Calculated properties

With r2SCAN, we obtain for an O atom (bonded to 1 In and 2 Ga; 1.96 Å from the defect) at an O vacancy holding two H (charge +2; as one H on metal and a hydroxyl; the missing O was bonded to 1 In and 2 Ga; nearest metals Ga at 1.9 Å, Ga at 2.1 Å, In at 2.3 Å, Zn at 2.9 Å and Zn at 3.1 Å) in amorphous form of InGaZnO4 (remark: not checked against measurements; a learned potential made the glass; includes a lasting rearrangement of the glass; without the cell's charged background, about 0.2 eV higher per unit of positive charge; with the core hole its sign may differ) an initial-state O 1s binding-energy shift (relative to its element's mean in the defect-free film) of 0.46 eV and an initial-state O 1s binding-energy shift (relative to the same atom without the defect) of 0.04 eV.